{"formula": "HfNbZn6", "sg": "P4/mmm", "xc": "PBEsol", "c33 [GPa]": 177.9, "c44 [GPa]": 88.58, "Voigt-Reuss-Hill Poisson ratio ν_VRH": 0.287, "longitudinal wave velocity of the polycrystalline aggregate [km s⁻¹]": 4.798, "polycrystalline transverse sound velocity [km s⁻¹]": 2.622, "elastic Debye temperature θD [K]": 352.1}
{"formula": "SrCo2Sn2", "sg": "I4/mmm", "xc": "PBEsol", "electronic DOS in a window of about ±0.2 eV centered on the Fermi energy [states/eV per atom]": 0.749}
{"formula": "PtPdAgZn", "sg": "Pmmm", "xc": "PET-OMAD-S (machine-learned potential)", "G_VRH [GPa]": 51.30, "VRH-averaged elastic modulus E [GPa]": 139.7, "Voigt-Reuss-Hill Poisson ratio ν_VRH": 0.362, "longitudinal wave velocity of the polycrystalline aggregate [km s⁻¹]": 4.211, "polycrystalline transverse sound velocity [km s⁻¹]": 1.960, "elastic Debye temperature θD [K]": 267.9}
{"formula": "In2ZrF6", "sg": "C2/m", "case": "[100] axis strained by +2%, remaining dimensions unchanged", "xc": "HSE06", "calculated smallest valence-to-conduction band gap at the same k-point [eV]": 3.976}